amorphous Na2Si2O5, reaction Si-O + H2O → Si-OH + H-O of one molecule with one Si-O bond, at one 1.67 Å bond picked for a low product, with the attacked Si bonded to 4 O, and the leaving O to 2 Si and 1 Na at angles of 92° and 150° to the bond by transition-state theory on r²SCAN+rVV10 (remark: not checked against measurements; a learned potential made the glass; other bonds change too; the search is unsure in glasses with a metal; includes the molecule's move from another atom, where it may react more easily; rough, as the saddle's unstable mode wasn't resolved; no tunnelling or back reaction) → common logarithm of the rate constant in s⁻¹ at T = 400 °C, given a molecule neighboring the bond 7.0, common logarithm of the rate constant in s⁻¹ at T = 900 °C, given a molecule neighboring the bond 9.3
OSG network (SiCOH) of composition Si<sub>22</sub>C<sub>22</sub>O<sub>33</sub>H<sub>66</sub> with as many CH3 groups as silicon atoms, reaction Si-O + H2 → Si-H + H-O of one molecule with one Si-O bond, site selected for a low-energy activated complex, Si–O distance 1.63 Å, first shell of 3 O and 1 C for the attacked Si and 2 Si for the leaving O, Si–O–Si = 132° by transition-state theory on r²SCAN+rVV10 (remark: not checked against measurements; the glass is a bond-switching model; may be several orders of magnitude too high; no tunnelling or back reaction) → common logarithm of the rate constant in s⁻¹ at T = 25 °C, given a molecule neighboring the bond -33.5, log10 of the reaction rate per bond in s⁻¹ at 25 °C, in equilibrium with the gas at 1 bar -35.5